First-principles data

Pca2₁ HfO2 with 6.25% Sr on cation sites, compensated by vacancies on 3.12% of O sites, zero stress, one Hf30Sr2O62 SQS supercell, coherent switching, oxygen moving across the cation planes, Pbcm pathway by PBEsol (remark: the same calculation in r2SCAN+rVV10 missed its lab check; real films switch at far lower fields) => ideal coercive field from the steepest point of the switching energy profile, forward 18.4 MV/cm, intrinsic switching field from the maximum slope of the energy path, backward 18.6 MV/cm
wurtzite GaN alloyed with In at 50% of the cation sites, zero stress, one Ga24In24N48 SQS supercell, coherent switching path through the planar layered-hexagonal structure by r2SCAN+rVV10 (remark: this method missed its lab check; real films switch at far lower fields) => ideal coercive field from the steepest point of the switching energy profile, forward 33.2 MV/cm, intrinsic switching field from the maximum slope of the energy path, backward 33.1 MV/cm
wurtzite AlN alloyed with Yb at 33.3% of the cation sites, zero stress, one Al32Yb16N48 SQS supercell, coherent switching path through the planar layered-hexagonal structure by LDA (remark: the same calculation in r2SCAN+rVV10 missed its lab check; real films switch at far lower fields) => ideal coercive field from the steepest point of the switching energy profile, forward 16.7 MV/cm, intrinsic switching field from the maximum slope of the energy path, backward 16.8 MV/cm
w-ZnO with 4.17% In and 2.08% compensating vacancies on the cation sublattice, zero stress, one Zn45In2O48 SQS supercell, coherent switching path through the planar layered-hexagonal structure by LDA (remark: the same calculation in r2SCAN+rVV10 missed its lab check; real films switch at far lower fields) => ideal coercive field from the steepest point of the switching energy profile, forward 16.1 MV/cm, intrinsic switching field from the maximum slope of the energy path, backward 16.6 MV/cm
polar orthorhombic (Pca21) ZrO2 with Cd on 6.25% of the cation sites and compensating vacancies on 3.12% of the O sites, stress-free, one quasi-random Zr30Cd2O62 cell, uniform polarization reversal with the polar and spacer layers swapping roles by r2SCAN+rVV10 (remark: this method missed its lab check; real films switch at far lower fields) => ideal coercive field from the steepest point of the switching energy profile, forward 7.8 MV/cm, intrinsic switching field from the maximum slope of the energy path, backward 3.6 MV/cm
Pca2₁ Hf0.5Zr0.5O2 with 6.25% Y on cation sites, compensated by vacancies on 1.56% of O sites, (001) film, -1% biaxial strain, Hf15Zr15Y2O63 SQS cell, homogeneous polarization switching via Pbcm with O crossing the cation planes by PBEsol (remark: the same calculation in r2SCAN+rVV10 missed its lab check; real films switch at far lower fields) => ideal coercive field from the steepest point of the switching energy profile, forward 17.9 MV/cm, intrinsic switching field from the maximum slope of the energy path, backward 17.5 MV/cm
wurtzite GaN alloyed with Er at 25% of the cation sites, zero stress, one Ga36Er12N48 SQS supercell, coherent switching path through the planar layered-hexagonal structure by r2SCAN (remark: the same calculation in r2SCAN+rVV10 missed its lab check; real films switch at far lower fields) => ideal coercive field from the steepest point of the switching energy profile, forward 28.6 MV/cm, intrinsic switching field from the maximum slope of the energy path, backward 26.8 MV/cm
Pca2₁ HfO2 with 3.12% Mg on cation sites, compensated by vacancies on 1.56% of O sites, uniform switching through the tetragonal structure, (111) film, ε_biax = -1%, one quasirandom Hf31MgO63 cell by PBEsol (remark: the same calculation in r2SCAN+rVV10 missed its lab check; real films switch at far lower fields) => ideal coercive field from the steepest point of the switching energy profile, forward 15.4 MV/cm, intrinsic switching field from the maximum slope of the energy path, backward 13.6 MV/cm
Hf0.5Zr0.5O2:Ce (Pca2₁, Ce on 12.5% of cation sites), σ = 0, one Hf14Zr14Ce4O64 SQS supercell, coherent polarization reversal with polar/spacer layer exchange by r2SCAN (remark: the same calculation in r2SCAN+rVV10 missed its lab check; another path to the same state is lower; real films switch at far lower fields) => ideal coercive field from the steepest point of the switching energy profile, forward 11.3 MV/cm, intrinsic switching field from the maximum slope of the energy path, backward 10.6 MV/cm
ZrO2:Ce (Pca2₁, Ce on 6.25% of cation sites), (111) film, +2% biaxial strain, Zr30Ce2O64 SQS cell, homogeneous polarization switching via Pbcm with O crossing the cation planes by LDA (remark: the same calculation in r2SCAN+rVV10 missed its lab check; real films switch at far lower fields) => ideal coercive field from the steepest point of the switching energy profile, forward 15.5 MV/cm, intrinsic switching field from the maximum slope of the energy path, backward 16.0 MV/cm
polar orthorhombic (Pca21) Hf0.5Zr0.5O2 with La on 12.5% of the cation sites and Nb on 12.5% of the cation sites, unstressed, one Hf12Zr12La4Nb4O64 SQS, uniform polarization inversion, polar → tetragonal → reversed polar by LDA (remark: the same calculation in r2SCAN+rVV10 missed its lab check; real films switch at far lower fields) => ideal coercive field from the steepest point of the switching energy profile, forward 6.5 MV/cm, intrinsic switching field from the maximum slope of the energy path, backward 6.5 MV/cm
HfO2 in the polar orthorhombic Pca2_1 structure with Y replacing 3.12% and Sc replacing 3.12% of the cations, charge-balanced by vacancies on 1.56% of the O sites, zero stress, one Hf30YScO63 SQS supercell, coherent switching, oxygen moving across the cation planes, Pbcm pathway by PBEsol (remark: the same calculation in r2SCAN+rVV10 missed its lab check; real films switch at far lower fields) => ideal coercive field from the steepest point of the switching energy profile, forward 18.4 MV/cm, intrinsic switching field from the maximum slope of the energy path, backward 18.4 MV/cm
polar orthorhombic (Pca21) ZrO2 with Ti on 6.25% of the cation sites, (111) film at -1% biaxial strain, one quasi-random Zr30Ti2O64 cell, uniform polarization reversal through the tetragonal structure by r2SCAN (remark: the same calculation in r2SCAN+rVV10 missed its lab check; real films switch at far lower fields) => ideal coercive field from the steepest point of the switching energy profile, forward 8.4 MV/cm, intrinsic switching field from the maximum slope of the energy path, backward 8.7 MV/cm
polar orthorhombic (Pca21) HfO2, (011) film, ε_biax = +2%, homogeneous ferroelectric switching, oxygen-crossing path, Pbcm intermediate structure by LDA (remark: the same calculation in r2SCAN+rVV10 missed its lab check; real films switch at far lower fields) => ideal coercive field from the steepest point of the switching energy profile, forward 17.6 MV/cm, intrinsic switching field from the maximum slope of the energy path, backward 17.5 MV/cm
polar orthorhombic (Pca21) ZrO2 with In on 12.5% of the cation sites and Nb on 12.5% of the cation sites, zero stress, one Zr24In4Nb4O64 SQS supercell, coherent switching, oxygen moving across the cation planes, Pbcm pathway by LDA (remark: the same calculation in r2SCAN+rVV10 missed its lab check; real films switch at far lower fields) => ideal coercive field from the steepest point of the switching energy profile, forward 15.1 MV/cm, intrinsic switching field from the maximum slope of the energy path, backward 13.5 MV/cm
polar orthorhombic (Pca21) Hf0.5Zr0.5O2 with Al on 12.5% of the cation sites and Ta on 12.5% of the cation sites, zero stress, one Hf12Zr12Al4Ta4O64 SQS supercell, coherent switching, oxygen moving across the cation planes, Pbcm pathway by PBEsol (remark: the same calculation in r2SCAN+rVV10 missed its lab check; real films switch at far lower fields) => ideal coercive field from the steepest point of the switching energy profile, forward 15.4 MV/cm, intrinsic switching field from the maximum slope of the energy path, backward 16.4 MV/cm